Calculated properties

Crystal  Space group  System  Functional  net magnetization [μB/atom]  expt.
CsKUBr6  F-43m, cubic  -  r2SCAN-L  0.22  -
CrNi3Al2  Cmmm  spins up-up-down  OFR2  0.22  -
Fe3CoAl4  P4/mmm, tetragonal  at 8 gigapascals  DFT (LDA)  0.22  -
PtRe2Se2Te4  P-6m2, hexagonal  -  r2SCAN+rVV10  0.20  -
Mn2CoS2O4  Cm, monoclinic  -  rev-vdW-DF2  0.57  -
Ca3HfCrO7  I4mm, tetragonal  -  WC  0.17  -
SrMnGa  P4/nmm, tetragonal  -  PBEsol+SOC  1.03  -
hcp Ni  P63/mmc, hexagonal  uniaxial strain ε = -1.5% along [0001]  DFT (LDA)  0.60  unstrained Ni (Fm-3m): saturation moment per atom = 0.6 μB (bulk value)
CrPt6Cu  Fm-3m, cubic  at 2 gigapascals  MGGAC  0.43  -
ScVTa2O8  P2  -3% biaxial strain in the (001) plane  DFT (r2SCAN)  0.17  -
C5H10N2NiO8  P-1, triclinic  at 4 gigapascals  hybrid DFT (HSE06)  0.08  -
NbCoSe2  P-4m2, tetragonal  +2.4% (001) biaxial strain  rVV10+SOC  0.10  -